With r²SCAN+rVV10, we obtain for Bi<sub>4</sub>InSb<sub>3</sub>Sn<sub>4</sub> [P3m1] a K<sub>0</sub> of 38 GPa.
With r2SCAN, we obtain for B<sub>4</sub>P<sub>3</sub>Si [P-43m] a K<sub>0</sub> of 161 GPa.